Within DFT (r2SCAN), PdPt3Fe4 [Pmmm] is found to have a formation enthalpy of -0.29 eV/atom.